Computed values

Compound & Symmetry & lab value & Method & Remark & Calculated band-gap energy [eV] \\
\hline
FeAs$_{2}$O & Pmc2$_{1}$ & - & hybrid DFT (HSE06) & - & 1.56 \\
Sr₂NdCu₂NbO₈ & I4/mcm, No. 140 & - & r2SCAN+U & 4f levels left out & 1.28 \\
ZnTe & P6$_{3}$mc & ZnTe (phase not stated): band gap 2.26 eV (300 K, direct; zincblende and wurtzite not distinguished) & hybrid DFT (HSE06) & - & 2.33 \\
LiBa2B5O10 & P21/m & - & hybrid DFT (HSE06) & - & 6.67 \\